Calculated properties

Task: estimate the r2SCAN+rVV10 result for a TiN(001) coating on In2O3(0001) (corundum type).
Answer: interfacial separation 2.14 Å

Task: estimate the r2SCAN+rVV10 result for an Al3Sc(111) coating on TaN(110) (rock salt type).
Answer: interfacial separation 2.09 Å

Q: What does r2SCAN+rVV10 give for Cu(111) on MgTiO3(0001) (ilmenite structure)?
A: The interfacial separation is 2.28 Å.

Q: What does r2SCAN+rVV10 give for a Sc(0001) coating on C40-structured TaSi2(10−11)?
A: The interfacial separation is 1.17 Å.

Task: estimate the r2SCAN+rVV10 result for Al(111) on Mo2N(100) (anti-anatase structure).
Answer: interfacial separation 2.17 Å

Q: What does r2SCAN+rVV10 give for an Au(001) coating on SiC(110) (zinc blende type)?
A: The interfacial separation is 1.97 Å.

Task: estimate the r2SCAN+rVV10 result for Os(0001) on ZrO2(100) (polar orthorhombic hafnia structure).
Answer: interfacial separation 1.69 Å

Task: estimate the r2SCAN+rVV10 result for an Al(001) coating on delafossite-structured PdCoO2(01−12).
Answer: interfacial separation 1.48 Å

Task: estimate the r2SCAN+rVV10 result for a W(110) coating on C(111) (diamond type).
Answer: interfacial separation 2.03 Å

Q: What does r2SCAN+rVV10 give for a Ru(0001) coating on thortveitite-structured Y2Si2O7(110)?
A: The interfacial separation is 2.19 Å.

Q: What does r2SCAN+rVV10 give for a Ni(001) coating on Ga2O3(010) (β-gallia type)?
A: The interfacial separation is 1.64 Å.

Q: What does r2SCAN+rVV10 give for Ca(001) on ScN(001) (rock salt structure)?
A: The interfacial separation is 2.44 Å.